Simulation summary

formula  space group  case  theory  remark  result
AlN(10-10), with one OH on each top Al and one H on each top N  -  band of the bend of OH bonded to Al (2 modes per cell) at the reacting site after the step O-H* + HfCl4 → O-HfCl3* + HCl, 0.9 nm² cell  HSE06-D3(BJ)  the product may have lower forms  ω_harm (intensity-weighted mean) 705 1/cm
reaction Ir(EtCp)(chd)* → Ir(cyclo[CH2CHCHCHCHCH])(EtCp)* + H* on Ir(211) precovered with 7.7 O per nm²  -  1.82 nm² cell, chd: 1,3-cyclohexadiene  harmonic transition-state theory on optB88-vdW//rev-vdW-DF2  the same calculation in rev-vdW-DF2 missed its lab check on clean surfaces' barriers; an adsorbate's ring lies on the surface, and has nearly left its metal; a lower path may have been missed; may be too fast, as any rise to the separated fragments isn't counted  log10 k_f(200 °C) in s⁻¹ 11.8; log10 k_f(300 °C) in s⁻¹ 12.0; log10 k_f(400 °C) in s⁻¹ 12.2
HfO4Si  I41/amd  substitutional tin on the hafnium site (Sn_Hf), charge +1, spin 1/2, about C1 symmetry, nucleus: Si with 4 O at 1.60 to 1.66 Å, 1.66 Å from the atom with the most spin  hybrid DFT (HSE06)  the isotropic part lacks core polarization  isotropic part of the ²⁹Si hyperfine tensor 21.6 MHz; anisotropic ²⁹Si hyperfine constant b (A∥ = a + 2b) -0.88 MHz
an In dangling bond (backed by two As and one O) near the interface of Al2O3 on In-terminated InAs(001)  -  0.7 Å into the InAs from interface 2, the lower cation-terminated (001) face of InAs against Al2O3, total charge +1, reaction: In-H + H on an anion → bare In + H2  DFT (r2SCAN)  one path at one site in one model; not checked against measurements  activation barrier in the forward direction 0.59 eV; backward barrier 0.08 eV; energy change of the reaction (products minus reactants) 0.51 eV
surface step Ni(CH2CHCH2)2* → Ni(CH2CHCH2)(CH2CHCH)* + H* on the Ni termination of δ-Ni2Si(100) (cell axes b < a < c) covered beforehand with 2.9 N(CH3)2 per nm²  -  1.05 nm² cell  harmonic transition-state theory on RPBE//rev-vdW-DF2  the layer rearranges into a higher form than its reference, and a lower one may exist; an adsorbed state may be short-lived; may be too fast, as any rise to the separated fragments isn't counted; the reactant is unbound in this method, so this means little  log10 k_f(200 °C) in s⁻¹ 4.2; log10 k_f(300 °C) in s⁻¹ 5.7; log10 k_f(400 °C) in s⁻¹ 6.7
reaction [CoCl2]2(g) + 8 SiHCl3(g) → Co2Si(s) + 7 SiCl4(g) + 4 H2(g)  -  -  ωB97M(2) with measured sublimation enthalpies and rev-vdW-DF2's formation energy of the solid  the same calculation in ωB97M-V missed its lab check  ΔH(298 K) of reaction -4.68 eV
interstitial O near the interface of amorphous SiO2 on amorphous InGaZnO4  -  1.2 Å into the amorphous InGaZnO4 from interface 1, bonded to 1 In + 1 O at charge +2, bonded to 2 Ga + 1 In at charge -2  DFT (r2SCAN)  one site in one model; the defect moves or rebonds away from this site; not converged with the cell's size; the same calculation in HSE06 missed its lab check  disproportionation energy U_eff for 2 D^q → D^(q+1) + D^(q−1), q = -1 -0.48 eV
Ta  Im-3m  random distribution of Ag on the Ta sublattice, 3.0 per 100 lattice sites  r2SCAN on PBEsol geometries  -  density of states at the Fermi level 1.1 states/(eV atom)